Calculated properties

Calculations on Mo₇Co₆ [R3̄m, no. 166] with r2SCAN+SOC yield a density of states within about 0.4 eV of the Fermi energy of 0.974 states/eV per atom.
Calculations on Co₃AuN [P4̄m2, no. 115] with MGGAC (remark: not the ground state; doubtful: the average over energy may be far from the value at the Fermi level itself, and can even change the other way) yield a density of states within about 0.4 eV of the Fermi energy of 0.903 states/eV per atom.
Calculations on ordered NbSe₀.₅S₀.₅ [Pmm2, no. 25] (Pmm2 order with 25% unlike pairs) with GFN1-xTB (tight binding) yield a density of states within about 0.4 eV of the Fermi energy of 1.860 states/eV per atom.
Calculations on Co₆Sn₅Al [Cmmm, no. 65] with DFT (PBEsol) yield a density of states within about 0.4 eV of the Fermi energy of 0.672 states/eV per atom, a DOS spin polarization near EF of -40.21 %, an isotropic shear modulus μ (Hill approximation) of 30.76 GPa, a polycrystalline Young's modulus (Hill) of 86.16 GPa, a largest single-site spin moment (m_max) of 0.720 Bohr magnetons and a Poisson's ratio (Hill) of 0.401.
With hybrid DFT (HSE06), we obtain for Sc₃SnN₂ [P6₃/mmc, no. 194] (at 6 GPa) a density of states within about 0.4 eV of the Fermi energy of 0.173 states/eV per atom.
Calculations on Ti₅VFe₆ [Immm, no. 71] with DFT (PBEsol) yield a density of states within about 0.4 eV of the Fermi energy of 0.838 states/eV per atom, a DOS spin polarization near EF of 5.24 % and a largest single-site spin moment (m_max) of 0.074 Bohr magnetons.
With hybrid DFT (HSE06), we obtain for Au4SnGeSb2 [Imma] (Imma order with 62% unlike pairs) a density of states within about 0.4 eV of the Fermi energy of 0.380 states/eV per atom.
Calculations on RuW₃Ni₂Ag₂Al₈ [Fmmm, no. 69] (on the lattice of RuW3Ni2Cu2Al8) with optB86b-vdW yield a density of states within about 0.4 eV of the Fermi energy of 0.433 states/eV per atom.
With rev-vdW-DF2, we obtain for W2MoReSe8 [Imm2] (+1% biaxial strain in the (010) plane) a density of states within about 0.4 eV of the Fermi energy of 0.240 states/eV per atom, a ΔE vs. the undeformed cell of 2.289 meV per atom and an average in-plane stress (tensile positive) of 1.757 GPa.
With DFT (LDA), we obtain for CoFeBi2O8 [Cmmm] (remark: doubtful: the run may have ended in a false, metastable or unconverged electronic or spin state) a density of states within about 0.4 eV of the Fermi energy of 0.539 states/eV per atom, a DOS spin polarization near EF of -53.15 % and a largest single-site spin moment (m_max) of 1.960 Bohr magnetons.
With DFT (r2SCAN), we obtain for Mn3AuN [P-4m2] (+3% biaxial strain in the (110) plane, other dimensions held) a density of states within about 0.4 eV of the Fermi energy of 0.402 states/eV per atom, a largest single-site spin moment (m_max) of 3.917 Bohr magnetons, a ΔE vs. the undeformed cell of 20.64 meV per atom and an average in-plane stress (tensile positive) of 7.929 GPa.
With hybrid DFT (HSE06), we obtain for Ba6MgZn2In3 [Immm] a density of states within about 0.4 eV of the Fermi energy of 0.675 states/eV per atom.